PET-OMat-S (machine-learned potential) run on orthorhombic AlSc2N3 [Cmcm, orthorhombic], (001) surface, 4.3 Å thick film finished: surface energy per unit area = 0.98 J m⁻²
revPBE run on MgInAlO4 [R3m], neutral In vacancy, 28-atom cell, from the pure elements (remark: doubtful: it includes the strain energy of another functional's geometry) finished: energy of formation = 8.14 eV
HSE run on trigonal ZnMgSSe [P3m1, trigonal] finished: theoretical largest Eg near the Fermi energy = 3.147 eV, theoretical energy gap between occupied and unoccupied states = 3.147 eV
r²SCAN run on monoclinic K6Si2O7 [P2_1/c, monoclinic], Cl dopant on an O site (site 3 of 4), sublattice concentration 1/14 finished: unit-cell edge length a = 6.665 angstrom, unit cell dimension b = 9.023 angstrom, c lattice constant = 11.18 angstrom, average distance from the dopant site to its nearest neighbor = 2.357 angstrom, volumetric strain based on volume per atom = 7.986 %
r²SCAN+rVV10 run on orthorhombic AgCoSiGe [Pmc2_1, orthorhombic] finished: density of states N(E) averaged over approximately EF ± 0.4 eV = 0.399 states/eV per atom
GGA-PBE run on monoclinic Mo2W3 [C2/m, monoclinic], (100) surface, 3.5 Å thick film finished: density of states N(E) averaged over approximately EF ± 0.2 eV = 0.859 states/eV per atom
GGA-PBE run on Ti2PBr [P-6m2] (remark: doubtful: the average over energy may be far from the value at the Fermi level itself, and can even change the other way) finished: density of states N(E) averaged over approximately EF ± 0.4 eV = 0.531 states/eV per atom
GGA-PBE run on lautite (CuAsS), (010) surface, 7.5 Å thick film finished: density of states N(E) averaged over approximately EF ± 0.2 eV = 0.303 states/eV per atom